First-principles data

1. corundum (Al2O3), point defect C_{i}, charge -2: HSE06 distance between C and its 3rd closest Al neighbor 1.97 Å, C–Al stretching force constant for the 3rd nearest Al atom 8.8 eV/Å², interatomic distance r(C–Al) to the 4th closest Al atom 1.98 Å, C–Al stretching force constant for the 4th nearest Al atom 6.7 eV/Å²
2. 4H-SiC [P6_3mc], B_{Si}–Cl_{C}, 4H polytype, charge -1, spin 1/2, on the hexagonal site of C and the quasi-cubic site of Si, about C1 symmetry, nucleus: B with 3 C at 1.65 Å, part of the defect, 3.91 Å from the atom with the most spin: HSE06 nuclear quadrupole coupling constant of ¹¹B 3.96 MHz, EFG asymmetry parameter η 0.03, spin density integrated over the atom's Voronoi cell 0.003 electrons, p contribution to the site's PAW-sphere spin magnetisation 0.001 electrons
3. Al(CH3)2Cp adsorbed on Al/Cu-terminated η2-CuAl(001) (axes b < c < a): detailed balance with unit sticking on optB88-vdW//rev-vdW-DF2 (remark: the same calculation in rev-vdW-DF2 missed its lab check on binding energies) log10(k_d/s⁻¹) for desorption at 200 °C 1.8, log10(k_d/s⁻¹) for desorption at 300 °C 4.7, log10(k_d/s⁻¹) for desorption at 400 °C 6.7
4. *CH3Br → *CH3 + *Br over W(110): RPBE//rev-vdW-DF2 (remark: not checked against measurements) ΔE_rxn (species adsorbed separately) -2.09 eV
5. aqueous oxidation of the Si-Ge bond in SiH3-GeH3, a cluster model of SiGe, by peracetic acid with HF, 3 further explicit waters, etchant at 1 mol/L, its parts already together, one-step oxidation: B3LYP-D4/C-PCM (remark: this method missed its lab check; ωB97M-V's barriers for Ge and SiGe are far above those from measured etch rates) rise in G at 25 °C evaluated between the same two points as the ωB97M-V barrier 105.7 kJ/mol
6. surface reaction NH2* + O* → NH* + OH* on an Si/Ti-terminated C54-TiSi2(131) slab in the a < b < c axis setting: r2SCAN+rVV10//rev-vdW-DF2 (remark: not checked against measurements) ΔE_rxn (species adsorbed separately) 0.29 eV
7. single Rh interstitial in a-C:H with 36% H content, charge +1, Fermi level at mid-gap, mean over cells' lowest sites: r2SCAN (remark: not checked against measurements; the glass is a bond-switching model; the glass settled further in some cells) solution energy with bulk rhodium as the reference state 2.69 eV, E_sol (ref. free Rh atom) -2.71 eV
8. amorphous indium-gallium oxide (1:5 In:Ga), O atom (bonded to 3 Ga; 2.39 Å from the defect) at an O vacancy holding one H (charge +1; as H on metal; the missing O was bonded to 4 Ga; nearest metals Ga at 1.9 Å, Ga at 2.1 Å, Ga at 2.5 Å, Ga at 2.7 Å and Ga at 3.0 Å): LAK on r2SCAN geometries (remark: such values missed their lab check; a learned potential made the glass; the structure isn't a minimum in HSE06; includes a lasting rearrangement of the glass) ¹⁷O quadrupolar coupling constant C_Q 5.10 MHz
9. (-111) HfF4, reaction Hf* + 4 F* + 3 Sn(acac)2(g) → Hf vacancy + HfF(acac)3(g) + 3 SnF(acac)(g) at a top Hf atom (originally bonded to 6 F), 1.78 nm² cell: r2SCAN+rVV10 (remark: this method missed its lab check on which materials etch) overall reaction energy, normalised to the number of atoms removed 1.96 eV
10. amorphous SiOCN with 11% H and one added Ge atom, charge 0, mean over cells: r2SCAN+rVV10 on r2SCAN geometries (remark: not checked against measurements; the glass is a bond-switching model; a lower path may be missing) barrier for 10 Å migration out of its deepest site 2.71 eV
11. an adatom of H on free-standing monolayer TiS3: HSE06 (remark: a charge is only barely stable) highest thermodynamically stable charge state 1 e, minimum stable charge state -1 e
12. α-AlF3(01-12) (CN = 5 site), reaction Al(CH3COO)2* + F* → Al vacancy + AlF(CH3COO)2(g) at a top Al atom (originally bonded to 5 F), 1.92 nm² cell: RPBE//r2SCAN+rVV10 (remark: not checked against measurements; a state may be metastable) etch product desorption energy 2.65 eV
13. WN [Pm-3m], Ge on N's site: r2SCAN (remark: not checked against measurements) solution energy of Ge relative to bulk Ge and N2 4.97 eV
14. SiO2 on GaN(1-100), N atom (bonded to 1 Si at 1.78 Å and 3 Ga at 1.89 to 1.99 Å; 1.9 Å from the defect's centre; 0.9 Å into the GaN from the interface) at a Ga dangling bond (backed by three N) (charge +1; 1.0 Å into the GaN from the interface) in a stack: HSE06 (remark: one small model of the interface) N IAO charge (ground state) -0.93 e
15. cubic GaSb, point defect H_{Sb}, neutral, H relaxed off the site, like an interstitial beside a vacancy: PBEsol (remark: its small supercell probably lowers the symmetry; from a small supercell, whose images affect the defect strongly; the host's gap nearly or wholly closes in this functional; rough, as an atom is too loosely held to be harmonic) H self-force constant along the softest principal axis 0.6 eV/Å², intermediate principal on-site spring constant k_mid of hydrogen 0.8 eV/Å², maximum principal value of the onsite force-constant tensor Φ_ii of the hydrogen atom 10.7 eV/Å²
16. AlCl adsorbed on Rh(100): RPBE//rev-vdW-DF2 (remark: the same calculation in rev-vdW-DF2 missed its lab check on binding energies) Gibbs free energy change on adsorption (harmonic) at 200 °C and 10 Pa -2.12 eV, Gibbs free energy change on adsorption (harmonic) at 300 °C and 10 Pa -1.89 eV, Gibbs free energy change on adsorption (harmonic) at 400 °C and 10 Pa -1.65 eV
17. zinc-blende GaP, point defect Cu_{Ga}, charge 0, spin 1, about C3v symmetry, nucleus: P with 4 Ga at 2.36 to 2.37 Å, 5.98 Å from the atom with the most spin, mean of 3 alike: HSE06 (remark: sensitive to the k-mesh) spin density integrated over the atom's Voronoi cell 0.021 electrons, l = 0 projected spin population in the atom's PAW sphere 0.001 electrons, p contribution to the site's PAW-sphere spin magnetisation 0.013 electrons
18. second transition state in the aqueous oxidation of the Si-Si bond of SiH(OH)-SiH2 in the ring SiH(OH)(SiH2)3 (a cluster model of amorphous silicon) by H2O2, 3 further explicit waters, etchant at 1 mol/L, multistep oxidation; at this point: Si-O forms, Si-Si breaks, O-O breaks and 4 H transfers: B3LYP-D4/C-PCM internuclear distance of the scissile Si–Si bond to the leaving group 2.499 Å, magnitude of the imaginary wavenumber 242 cm-1
19. interstitial Rh in a-SiCN:H with 21 at.% H, charge 0, mean over cells: PBEsol on r2SCAN geometries (remark: not checked against measurements; the glass is a bond-switching model; the guest binds to a flaw of the glass in some cells; a saddle is unconfirmed) barrier for 10 Å migration out of its deepest site 2.50 eV
20. the aqueous cleavage of the Si-H bond of Si(SiH3)2(OH)-H (a cluster model of silicon) by OH⁻, 3 further explicit waters, etchant at 1 mol/L, associative path: DLPNO-CCSD(T)/CBS//B3LYP-D4 plus ωB97M-V/SMD solvation (remark: this method missed its lab check; no saddle was found, so a constrained structure stands in for it) relative Gibbs energy of TS1 (Si-O formation, 25 °C, separated reactants taken as zero) 36.6 kJ/mol, Gibbs free energy change ΔG on going from the separated reactants to the second TS (Si–H scission) at 25 °C 48.4 kJ/mol
21. monolayer PtSe2 supported by a polar CuGaP2Se6 monolayer, √3×√3 on 1×1 cells, rotated by 30°, the polar layer strained to fit, as the polar layer's dipole switches from away from PtSe2 to toward it: optB86b-vdW (remark: not checked against measurements) change in the vacuum electrostatic potential offset V_top − V_bottom 0.737 V, Δ[E_CBM(PtSe2) − E_CBM(polar layer)] -0.655 eV, change in the site-averaged electrostatic potential difference (PtSe2 minus polar layer) 0.459 V
22. H-adsorbed Co(0001) (θ = 9.5 H/nm², initially adsorbate-free surface), reaction 1/2 H2(g) → H(surface), 0.63 nm² cell: RPBE//r2SCAN+rVV10 (remark: r2SCAN+rVV10 missed its lab check) avg. reaction energy, zero to current coverage -0.40 eV, mean energy change of the reaction on going from 6.3 nm⁻² to this coverage -0.43 eV
23. amorphous indium-gallium oxide (2:1 In:Ga), In atom (with a share of the trapped electrons; neighbours O at 2.12, 2.21 and 2.28 Å; nearest metal In at 3.28 Å; 3.05 Å from the defect) at an O vacancy holding one H (charge -1; as H on metal; the missing O was bonded to 2 In and 1 Ga; nearest metals Ga at 1.9 Å, In at 2.2 Å, In at 2.3 Å, In at 3.0 Å and In at 3.6 Å): LAK ΔSCF on r2SCAN geometries (remark: not checked against measurements; a learned potential made the glass; it may ionize in a larger cell; metals trap two of the electrons, and in HSE06 such forms are almost never as stable as charge +1; includes a lasting rearrangement of the glass; without the cell's charged background, about 0.2 eV higher per unit of positive charge) In 3d core-level binding energy shift relative to the In average in the defect-free film -0.60 eV
24. gas-phase ligand exchange between WOF4 and SiCl4 to form WOClF3 and SiCl3F: PBE0-D3(BJ)//ωB97X-D3(BJ) (remark: not checked against measurements) reaction enthalpy ΔH_r (298 K) -24.5 kJ/mol
25. a free-standing (-111) film of 6 cation layers cut from monoclinic (P21/c) HfO2, with 2 H2O taken up on each face, doped with 1 Ti for Hf per 44 Å² cell, dopants in the outermost cation layer: r2SCAN+rVV10 (remark: not checked against measurements) mean change on doping in the bond vectors of cation layer 1, counted from the face near the dopants 0.08 Å, mean change on doping in the bond vectors of cation layer 2, counted from the face near the dopants 0.02 Å, mean change on doping in the bond vectors of cation layer 3, counted from the face near the dopants 0.00 Å, mean change on doping in the bond vectors of cation layer 4, counted from the face near the dopants 0.00 Å, mean change on doping in the bond vectors of cation layer 5, counted from the face near the dopants 0.00 Å, mean change on doping in the bond vectors of cation layer 6, counted from the face near the dopants 0.00 Å
26. amorphous gallium-zinc oxide (1:2 Ga:Zn), H atom (of a hydroxyl; nearest O at 0.968 and 2.71 Å; its O has Zn at 2.06 Å (which has 4 O), Zn at 2.08 Å (4 O), Zn at 2.08 Å (4 O)) at interstitial H (charge -1; as a hydroxyl; nearest metals Zn at 2.4 Å, Zn at 2.6 Å, Zn at 2.6 Å, Zn at 2.6 Å and Zn at 2.7 Å): LAK on r2SCAN geometries (remark: such values missed their lab check, which had only other elements; a learned potential made the glass; metals trap two of the electrons, and in HSE06 such forms are almost never as stable as charge +1; includes a lasting rearrangement of the glass) C_Q (e²qQ/h) of ²H 0.294 MHz, EFG asymmetry parameter η 0.04
27. dissociation of cyclo[C(CH3)(SiH)CHCHCHCH]* into cyclo[C(CH3)(Si)CHCHCHCH]* and H* on Sc/Si-terminated ScSi(010) (c < a < b setting): harmonic transition-state theory on rev-vdW-DF2 (remark: this method missed its lab check on barriers) log10 of the forward rate constant in s⁻¹ at 200 °C 8.9, log10 of the forward rate constant in s⁻¹ at 300 °C 9.7, log10 of the forward rate constant in s⁻¹ at 400 °C 10.3, lg(k_rev/s⁻¹) at 300 °C, site-normalised, unit coverages 8.1
28. fluorinated wurtzite-phase ZnO(10-10) in a rearranged configuration with surface fluorine, at an adsorbed HF loading of 3.0/nm², 1.34 nm² cell: HSE06//r2SCAN+rVV10 (remark: a rebuilt layer, which a real surface needn't reach) vacuum potential energy step change from the unmodified surface, relative to the deep-slab potential -0.65 eV
29. an O vacancy near the interface of orthorhombic HfO2(100) on amorphous Al2O3, 0.1 Å into the orthorhombic HfO2 from interface 2, at a site bonded to 1 Al + 2 Hf: HSE06 (remark: one site in one model; a metastable level; includes a wider rearrangement of the stack; this method missed its lab check; includes rebonding) Franck–Condon level for the -1 → -2 charge change, measured up from the VBM of orthorhombic HfO2 6.07 eV, ionic relaxation energy in charge state -2 after a vertical transition from charge state -1 0.73 eV, Franck–Condon level for the -2 → -1 charge change, measured up from the VBM of orthorhombic HfO2 4.34 eV, ionic relaxation energy in charge state -1 after a vertical transition from charge state -2 1.01 eV, 1D configuration coordinate offset ΔQ, charge states -1/-2 12.1 amu^½ Å
30. zinc-blende SiGe, P_{Ge}–O_{i}, an ordered alloy, charge +1, Cs symmetry, local vibrational mode: the 2nd highest of 7: HSE06 at r2SCAN's lattice harmonic wavenumber for a supercell of 64 lattice sites with single-k-point sampling 513 cm-1
31. amorphous In-Ga-Zn-O (In:Ga:Zn = 5:1:6), Zn atom (bonded to 4 O at 1.92 to 2.12 Å), defect-free, quenched sample 6: r2SCAN with semicore states (remark: such values missed their lab check; a learned potential made the glass) ⁶⁷Zn quadrupolar coupling constant C_Q 43.4 MHz
32. tetragonal (P42/nmc) HfO2 with Sc on 9.38% of the cation sites and V on 9.38% of the cation sites, stress-free, one quasi-random Hf26Sc3V3O64 cell: r2SCAN+rVV10 (remark: the tetragonal cell is distorted, and is tetragonal only on average) effective coordination number of Sc 6.1, average bond length of Sc 2.131 Å, effective coordination number of Hf 6.4, average bond length of Hf 2.123 Å, effective coordination number of V 4.0, average bond length of V 1.750 Å